DFT-r2SCAN gives orthorhombic Ba3Al11 (space group Immm) a volume of 23.6 Å³/atom. r²SCAN+U gives triclinic MgFe4(PO4)4 (space group P-1) a field gradient Vzz (Mg) of -1.54 ×10²¹ V/m², a field gradient's asymmetry (Mg) of 0.87, a quadrupole coupling size (Mg) of 7.42 MHz and a highest NQR line (Mg) of 2.00 MHz. r²SCAN+rVV10 gives trigonal RaPa2S6 (space group P-31m) a theoretical band gap of 1.99 eV. DFT-r2SCAN predicts that monoclinic Ca2RuSbO6 (space group P2_1/c) has an energy of formation of -2.17 eV/atom. r²SCAN+rVV10 shifted to the HSE06 gap gives orthorhombic Rb2Ce2S5 (space group Cmce) a refractive index at 589 nm (along a) of 2.64, a refractive index at 589 nm (along b) of 3.09 and a refractive index at 589 nm (along c) of 3.13. DFT-HSE06 gives Rb2K2ZnBi2 (space group R-3m) a theoretical least direct gap of 1.07 eV, a theoretical band gap with spin-orbit coupling of 0.59 eV and a theoretical least direct gap with spin-orbit coupling of 0.59 eV. DFT-r2SCAN gives V5RuGa2 (space group P-4m2) a unscreened plasma energy of free electrons of 2.72 eV, a least unscreened plasma energy over polarisations of 2.07 eV, a lowest plasmon of 20.07 eV, a plasmonic quality −ε1/ε2 at 633 nm of 0.02, a sunlight absorbed by an opaque piece of 37 % and a daylight through a 10 nm film of 15 %. r²SCAN+U shifted to the HSE06 gap gives triclinic MnCr2Ti3(PO4)6 (space group P1) a theoretical onset above band gap of 0.01 eV, an onset of direct absorption at 10 per μm of 4.69 eV, a direct absorption at 589 nm of 4.8 per μm and an efficiency of an ideal solar cell 0.5 μm thick by direct absorption of 21.3 %. DFT-r2SCAN gives La2Pd5Sb3 (space group Cmc21) a states at the Fermi level per eV per atom of its element (La 5d) of 0.42, a states at the Fermi level per eV per atom of its element (La 4f) of 0.059, a states at the Fermi level per eV per atom of its element (Pd 4d) of 0.28, a states at the Fermi level per eV per atom of its element (Sb 5s) of 0.027 and a states at the Fermi level per eV per atom of its element (Sb 5p) of 0.41. r²SCAN+rVV10 gives rhombohedral Bi2SnS4 (space group R-3m) a field gradient Vzz (Bi) of 1.21 ×10²¹ V/m², a field gradient's asymmetry (Bi) of 0.00, a quadrupole coupling size (Bi) of 12.3 MHz, a highest NQR line (Bi) of 2.06 MHz, a field gradient Vzz (Sn) of -0.136 ×10²¹ V/m² and a field gradient's asymmetry (Sn) of 0.00. DFT-r2SCAN predicts that PbFCl-type SmOCl has an electrons per atom (filled shells, Sm 5d) of 1.2, a band centre from the valence band top (filled shells, Sm 5d) of -2.09 eV, an electrons per atom (filled shells, O 2p) of 4.8, a band centre from the valence band top (filled shells, O 2p) of -1.27 eV, an electrons per atom (filled shells, Cl 3p) of 5.5 and a band centre from the valence band top (filled shells, Cl 3p) of -1.99 eV. r²SCAN+U predicts that monoclinic Cu2NiSnO4 (space group P2/m) has a theoretical least direct gap of 1.01 eV and a theoretical band gap with spin-orbit coupling of 0.94 eV. r²SCAN+rVV10 predicts that monoclinic PdGeO4 (space group C2/m) has a mean electron mass of 1.00 m_e. DFT-r2SCAN predicts that tetragonal PdPt9Zn2 (space group P4/mmm) has a unscreened plasma energy of free electrons of 4.71 eV, a least unscreened plasma energy over polarisations of 4.36 eV, a plasmonic quality −ε1/ε2 at 633 nm of 0.84, a sunlight absorbed by an opaque piece of 26 %, a daylight through a 10 nm film of 20 % and a width of hyperbolic range of 0.00 eV. DFT-r2SCAN gives tetragonal V2ZnAl (space group P4/mmm) (remark: elastically unstable) an elastic constant (C11) of 107 GPa, an elastic constant (C12) of 153 GPa, an elastic constant (C13) of 83.0 GPa, an elastic constant (C33) of 233 GPa, an elastic constant (C44) of 125 GPa and an elastic constant (C66) of 119 GPa. DFT-r2SCAN predicts that monoclinic Li2PtO3 (space group C2/m) has a theoretical least direct gap slope with log volume of -1.49 eV and a hydrostatic bulk modulus of 115 GPa. DFT-r2SCAN predicts that tetragonal MgTiZn2 (space group P4/mmm) has a bulk modulus of 88 GPa. DFT-r2SCAN predicts that cubic Ga8SbAs7 (space group F-43m) has a mean Bader basin volume (Ga) of 17.2 Å³, a mean Bader basin volume (Sb) of 33.5 Å³ and a mean Bader basin volume (As) of 29.2 Å³. DFT-HSE06 predicts that monoclinic ZnSnSi2O6 (space group C2/c) has a theoretical band gap of 4.26 eV. r²SCAN+rVV10 gives Ba6Te3SeS2 (space group C2/m) a mean Bader charge (Ba) of 1.43 e, a mean Bader charge (Te) of -1.39 e, a mean Bader charge (Se) of -1.44 e and a mean Bader charge (S) of -1.48 e. r²SCAN+rVV10 gives orthorhombic BaCuCrTe3 (space group Cmcm) a magnetisation of 0.22 T and a spin polarisation at Fermi level of 57 %. r²SCAN+U gives Sr2U2O7 (space group Imma) a net moment of 0.00 μB/atom. DFT-r2SCAN gives tetragonal CsNa2TcO4 (space group I-42m) a nearest neighbours (Tc–O) of 1.84 Å, a nearest neighbours (Na–O) of 2.38 Å and a nearest neighbours (Cs–O) of 2.96 Å. r²SCAN+U predicts that Sr2CoPtO6 (space group P21/c) has a field gradient Vzz (Sr) of 4.50 ×10²¹ V/m², a field gradient's asymmetry (Sr) of 0.64, a quadrupole coupling size (Sr) of 33.2 MHz, a highest NQR line (Sr) of 5.34 MHz, a field gradient Vzz (Co) of 14.5 ×10²¹ V/m² and a field gradient's asymmetry (Co) of 0.10.